First-principles data

r2SCAN predicts that Co3Ga2 in #166 has a shear modulus of 49 GPa and a Young's modulus of 131 GPa.